A (100)-oriented surface of monoclinic ScAu8Ag2 (C2/m, no. 12) (21.4-Å-thick slab) was studied in r2SCAN+D3(BJ), where its workfunction equals 4.32 eV.

Within PBEsol, a slab model of the (100) surface of SrMgAg (~9 Å thick, indexed on the ordered crystal's axes) is found to have a workfunction of 3.04 eV.